Crystal & Space group & System & Functional & Result \\
\hline
Al$_4$CuIr$_2$ & #166 & sheared by +1.5% between the [1$\bar{1}$00] and [11$\bar{2}$0] axes & DFT (PBEsol) & mean density of states in a window of roughly ±0.2 eV centred on E$_F$ 0.256 states/eV per atom; energy difference ΔE with respect to the unstrained lattice 0.787 meV atom⁻¹; shear stress 1.165 GPa \\
W & #66 & - & SOGGA & mean density of states in a window of roughly ±0.2 eV centred on E$_F$ 0.962 states/eV per atom \\
AgCuInMg & #216 & - & r2SCAN meta-GGA & mean density of states in a window of roughly ±0.2 eV centred on E$_F$ 0.197 states/eV per atom; avg. Fermi velocity v$_F$ 14.23 10⁵ m/s; ħω_p (directional average) 7.696 eV; direction-averaged resistivity scaling figure of merit (ρ$_{0λ}$) 11.67 10⁻¹⁶ Ω m² \\
SnZr$_2$ & #139 & - & HSE06 hybrid DFT & mean density of states in a window of roughly ±0.2 eV centred on E$_F$ 0.385 states/eV per atom; avg. Fermi velocity v$_F$ 3.357 10⁵ m/s; Voigt–Reuss–Hill shear modulus 63.52 GPa; polycrystalline Young's modulus (Hill) 160.7 GPa; elastic stiffness constant C$_{11}$ 169.0 GPa; elastic stiffness constant C$_{12}$ 104.4 GPa \\
AlAsPSb & #160 & - & AM05 & mean density of states in a window of roughly ±0.2 eV centred on E$_F$ 0.417 states/eV per atom \\
Au$_5$Ca & #191 & - & HSE06 hybrid DFT & mean density of states in a window of roughly ±0.2 eV centred on E$_F$ 0.260 states/eV per atom \\
LaMo2Ga2C & P4/mmm & - & r2SCAN meta-GGA & mean density of states in a window of roughly ±0.2 eV centred on E$_F$ 0.429 states/eV per atom \\
CuO & #131 & +2.4% [001] uniaxial strain & r2SCAN meta-GGA & mean density of states in a window of roughly ±0.2 eV centred on E$_F$ 0.557 states/eV per atom; avg. Fermi velocity v$_F$ 2.992 10⁵ m/s; ħω_p (directional average) 3.642 eV; ħω_p,ab 2.998 eV; unscreened plasma frequency along c 4.670 eV; direction-averaged resistivity scaling figure of merit (ρ$_{0λ}$) 12.07 10⁻¹⁶ Ω m² \\
IrRhZnAl & F-43m & - & HSEsol+SOC & mean density of states in a window of roughly ±0.2 eV centred on E$_F$ 0.189 states/eV per atom; avg. Fermi velocity v$_F$ 11.55 10⁵ m/s; Voigt–Reuss–Hill shear modulus 124.7 GPa; polycrystalline Young's modulus (Hill) 318.6 GPa; elastic stiffness constant C$_{11}$ 384.4 GPa; elastic stiffness constant C$_{12}$ 165.7 GPa \\
LiSbSn & #156 & - & DFT-LDA & mean density of states in a window of roughly ±0.2 eV centred on E$_F$ 0.181 states/eV per atom; avg. Fermi velocity v$_F$ 6.560 10⁵ m/s \\
AlCSiY$_2$ & #123 & - & TPSS & mean density of states in a window of roughly ±0.2 eV centred on E$_F$ 0.474 states/eV per atom \\
NaS$_2$Zr & #166 & - & OFR2 & mean density of states in a window of roughly ±0.2 eV centred on E$_F$ 0.393 states/eV per atom; avg. Fermi velocity v$_F$ 5.165 10⁵ m/s \\